Calculated properties

Within DFT-HSE06, the (10$\bar{1}$1) surface plane of PtCu$_6$ in R$\bar{3}$m (3.5 Å film) (remark: doubtful: it includes the strain energy of another functional's geometry) is found to have a surface energy of 1.39 J/m2.

Within MACE-MPA-0 (machine-learned potential), Y$_6$CoCu$_5$ in Immm is found to have a bulk modulus of 71 GPa.

Ni$_5$Ga$_4$Al in P4/mmm was studied in DFT-PBEsol (remark: without LO-TO splitting), where its highest zone-center phonon equals 332 cm-1.

The (100) surface plane of Hf$_2$CrSi$_2$ in P4/mbm (6.4 Å film) was studied in DFT-HSE06 (remark: doubtful: it includes the strain energy of another functional's geometry), where its surface energy equals 1.83 J/m2.

The (110) surface plane of La$_3$AuS$_6$ in P$\bar{1}$ (3.6 Å film) was studied in DFT-PBEsol, where its surface energy equals 0.55 J/m2.

Sn$_4$Si$_9$C in Cm was studied in BEEF-vdW (remark: doubtful: it includes the strain energy of another functional's geometry), where its formation energy equals 0.27 eV/atom.

Au substituting for Cu in ScCuGa2 in Cmcm (1 in 8) was studied in DFT-PBEsol, where its substitution energy equals -0.41 eV.

Within DFT-r2SCAN, Cr$_2$Rh$_3$Zn in P4/mmm is found to have a lowest optical phonon at the zone centre (negative if imaginary) of 118.9 cm⁻¹.

The (010) surface plane of CaNbBi$_2$O$_8$ in Cmmm (7.1 Å film) was studied in DFT-HSE06, where its work function equals 6.25 eV.

Within DFT (LDA), a neutral rubidium monovacancy in rubidium tetracyanoborate (RbBC$_4$N$_4$) in I4$_1$/a (40-atom cell) is found to have a net spin moment of the cell of 1 μB and a largest spin moment on one atom of 0.065 μB.

BiIn$_3$Sb$_2$Te$_9$ in Cm was studied in r2SCAN+D3(BJ), where its volume equals 32.5 Å³/atom.

Within DFT (LDA), Ba$_3$Mg$_6$Cu$_2$AgIn$_3$ in Fmm2 is found to have a density of states within about 0.4 eV of the Fermi level of 0.615 states/eV per atom.

Within DFT-HSE06, V$_4$Nb$_2$MoWTe$_{16}$ in Amm2 is found to have a theoretical band gap of 0.00 eV.

Rb$_2$NaMnH$_6$ in P$\bar{3}$m1 was studied in HISS, where its theoretical band gap equals 3.55 eV.

A 2D form of ScTeI in Pmmn (1 layer) was studied in r2SCAN+D3(BJ), where its electron affinity equals 4.37 eV.

The (001) surface plane of gamma-lithium iron dioxide in I4$_1$/amd (6.1 Å film) was studied in MACE-MPA-0 (machine-learned potential), where its surface energy equals 0.81 J/m2.

In$_2$GeSTe$_2$ in I4mm was studied in DFT-HSE06 (remark: doubtful: it includes the strain energy of another functional's geometry), where its formation energy equals -0.22 eV/atom.

Within HSE06+SOC, lithium-site magnesium (4-fold site) in K$_2$Li$_3$I$_5$ in C2/m (1 in 9) is found to have a theoretical widest gap near the Fermi level of 2.893 eV, a theoretical gap between filled and empty levels of 1.073 eV, a net spin moment of the cell of 0.998 μB, a largest spin moment on one atom of 0.152 μB and a largest orbital moment on one atom, in size of 0.002 μB.

Within DFT-HSE06, the (100) surface plane of LaSnSe in P4/nmm (12.5 Å film) is found to have a density of states within about 0.2 eV of the Fermi level of 0.409 states/eV per atom.

The (010) surface plane of Mg$_5$VRh$_6$ in Cmmm (19.4 Å film) was studied in DFT-r2SCAN, where its work function equals 3.97 eV.

A neutral calcium-on-yttrium antisite in CaYAgS$_3$ in P2$_1$/m (24-atom cell, from the pure elements) was studied in mBEEF (remark: doubtful: it includes the strain energy of another functional's geometry), where its formation energy equals 1.93 eV.

Within r2SCAN+D3(BJ), VSn$_2$S$_6$ in R$\bar{3}$ is found to have a density of states within about 0.2 eV of the Fermi level of 0.361 states/eV per atom.

Lanthanum-site titanium in rhombohedral perovskite lanthanum aluminum oxide (1 in 8) was studied in WC (remark: doubtful: it includes the strain energy of another functional's geometry), where its substitution energy equals 4.53 eV.

The (010) surface plane of HfZr$_4$CN$_4$ in Imm2 (6.8 Å film) was studied in DFT-HSE06, where its theoretical band gap equals 0.00 eV.

Within DFT-r2SCAN, Mg$_2$Zn$_6$S$_5$Se$_3$ in P3m1 is found to have a theoretical widest gap near the Fermi level of 2.093 eV and a theoretical gap between filled and empty levels of 2.093 eV.

Within DFT-PBEsol, a neutral Ta-on-Pd antisite in Ta2Pd in Fmmm (27-atom cell, Ta-rich) is found to have a formation energy of 1.06 eV.

A (100)-oriented slab of TiVAl$_2$ (about 8 Å thick ({110} on the underlying tetragonal axes)) was studied in r2SCAN-L, where its work function equals 4.17 eV.

A neutral iridium monovacancy in Mo$_6$IrPt in Pm$\bar{3}$ (32-atom cell) was studied in DFT-PBEsol, where its density of states within about 0.4 eV of the Fermi level equals 0.984 states/eV per atom.

Within DFT-PBEsol, hafnium-site zirconium (14-fold site) in Hf$_4$NiGe$_4$ in C2/m (1 in 12) is found to have a substitution energy of -0.30 eV.

Within DFT-r2SCAN, neutral interstitial calcium in CaFeB in P4/nmm (24-atom cell) is found to have a largest shift of a host atom of 0.283 Å.

MnRuCoSi in F$\bar{4}$3m was studied in TM, where its theoretical band gap equals 0.00 eV.

Within DFT-PBEsol, Mo$_2$Ru$_3$Co in Cm is found to have a magnetic moment of 0.04 μB/atom.